First-principles data

With PET-OMAD-S (machine-learned potential), we obtain for neutral H in an interstitial position in Zr5Ge3 (No. 69) (Ge-rich environment, 32 atoms per supercell) a formation energy E_f of -1.2 eV.
With r2SCAN meta-GGA, we obtain for Ti3CrN4(11-20) (No. 166) (5.9-Å-thick slab) a calculated bandgap of 0.0 eV.
Calculations on Ca2PdPtAu2Al4 (No. 38) with HSE12s+SOC yield an atomic volume of 20 A^3/atom.
Calculations on Ag substituting for Zn (site 6 of 6) in CdZn3S2Te2 (No. 8) (sublattice concentration 1/12) with r2SCAN meta-GGA yield a substitution energy of 1.1 eV.
Calculations on BaNbNiAs2 (No. 119) with PBEsol+DMFT yield a largest long-lived d-shell local moment in the paramagnetic state of 0.269 μB and a maximum equal-time d-shell moment of 1.761 μB.
Calculations on LaNiBi(110) (No. 216) (11.7-Å-thick slab) with PET-OMat-S (machine-learned potential) yield a surface energy per unit area of 0.8 J m-2.
Calculations on Ni2SnAs (No. 59) with DFT (PBEsol) yield a Debye temperature from elastic constants of 330.1 K.
Calculations on SrScP(100) (No. 129) (22.9-Å-thick slab) with HSE06 hybrid DFT yield a DOS within ~0.2 eV of EF of 0.545 states/eV per atom.
Measurements on undoped Al2O3 (hR10, R-3c) find a band gap of 8.7 eV (ceramic, >99% purity). Calculations on Fe substituting for Al in alpha-Al2O3 (R-3c) (1 in 16) with M05-2X yield a calculated maximum gap around the Fermi energy of 8.636 eV, a calculated HOMO-LUMO gap of 8.636 eV, a total magnetic moment per cell of 5 μB and a maximum site-projected spin moment of 4.349 μB.
Experimentally, undoped BaSnO3 (Pm-3m) has a band gap of 3.0 eV. With DFT (PBEsol), we obtain for In substituting for Sn in BaSnO3 (No. 123) (25% In doping, -3% biaxial strain in the (001) plane) a calculated maximum gap around the Fermi energy of 1.948 eV and a calculated HOMO-LUMO gap of 0.000 eV.
With vdW-DF3-opt1, we obtain for Zr6ON (No. 149) a calculated bandgap of 0.0 eV.
Calculations on Co4ZnGa3(11-20) (No. 166) (6.0-Å-thick slab) with DFT (PBEsol) yield a surface energy per unit area of 2.0 J m-2.
Calculations on a neutral Al-on-P antisite (site 1 of 2) in Al3NP2 (No. 186) (48-atom cell, chemical potentials of the pure elements) with HSE06 hybrid DFT (remark: doubtful: it includes the strain energy of another functional's geometry) yield a formation energy E_f of 4.3 eV.
Calculations on B substituting for Zn in ZnAlPS (No. 160) (sublattice concentration 1/16) with HSE06 hybrid DFT (remark: doubtful) yield a substitution energy of 4.1 eV.
Calculations on CaZnIn5 (No. 123) with r2SCAN+rVV10+SOC yield a DOS within ~0.4 eV of EF of 0.388 states/eV per atom.
With MS-PBEl, we obtain for a neutral Au monovacancy in HfNiAuAl (No. 164) (supercell size: 32 atoms) a DOS within ~0.4 eV of EF of 0.474 states/eV per atom.
With MACE-MPA-0 (machine-learned potential), we obtain for Y6In3O2(101) (No. 139) (9.1-Å-thick slab) a surface energy per unit area of 0.7 J m-2.
Calculations on CdSn4Te5(110) (No. 139) (9.4-Å-thick slab) with r2SCAN meta-GGA (remark: doubtful: the gap is so narrow that the bands may be crossed or inverted) yield a calculated smallest valence-to-conduction band gap at the same k-point of 0.323 eV.
With DFT (PBEsol), we obtain for Hf2Ta2C3(11-20) (No. 160) (4.8-Å-thick slab) a surface energy per unit area of 3.4 J m-2.
Calculations on Pt3Sn2SeS9 (No. 8) with MACE-MPA-0+D3(BJ) (machine-learned potential) (remark: without LO-TO splitting) yield a highest optical phonon frequency at Γ of 339 cm^-1.
Calculations on Y4GaScN6 (C2/m) with HSE06 hybrid DFT yield a density ρ of 5.785 g/cc, a mean nearest-neighbour distance of 2.293 Å, a length of lattice vector a of 5.849 Å, a lattice parameter b of 9.950 Å, a c of 5.849 Å and a ∠(a, c) of the conventional cell of 110.8 degrees.
With PET-OMat-S (machine-learned potential), we obtain for Ba2SrCl6 (No. 71) a bulk modulus B of 30 GPa.
With r2SCAN meta-GGA, we obtain for CeS2(100) (No. 129) (4.0-Å-thick slab) a surface energy per unit area of 0.1 J m-2.
Calculations on neutral H in an interstitial position in La5Sb3Br (No. 193) (supercell size: 36 atoms) with DFT (PBEsol) yield a DOS within ~0.4 eV of EF of 0.714 states/eV per atom.
With DFT (PBEsol), we obtain for a neutral Te monovacancy (site 1 of 4) in WMo3S4Te4 (No. 8) (supercell size: 24 atoms) a total magnetic moment per cell of 0.000 μB and a maximum site-projected spin moment of 0.000 μB.
Calculations on NaAgTeI6 (R3) with r2SCAN+D3(BJ) (remark: doubtful) yield a hole effective mass (harmonic mean over directions) of 1.487 m0.
With HSEsol, we obtain for the (001) surface of ScZrCoSi2 (C2/m) (8.2 Å film) (remark: doubtful: it includes the strain energy of another functional's geometry) a surface energy per unit area of 2.4 J m-2.
Calculations on Cs2VF4(100) (No. 139) (4.2-Å-thick slab) with DFT (PBEsol) (remark: not the ground state) yield a maximum site-projected spin moment of 2.267 μB.
Calculations on RuSn4(010) (No. 68) (11.8-Å-thick slab) with r2SCAN+rVV10 yield a work function φ of 4.1 eV.
With vdW-DF3-opt1, we obtain for VW2Si6(110) (No. 139) (6.7-Å-thick slab) (remark: doubtful: it includes the strain energy of another functional's geometry) a surface energy per unit area of 2.5 J m-2.
With PET-OMAD-S (machine-learned potential), we obtain for Ag8In3(100) (No. 12) (13.5-Å-thick slab) a surface energy per unit area of 1.1 J m-2.
Calculations on the (11-20) surface of Co2NiCu3 (P3m1) (4.9 Å film) with HSE06 hybrid DFT (remark: doubtful: it includes the strain energy of another functional's geometry) yield a surface energy per unit area of 1.6 J m-2.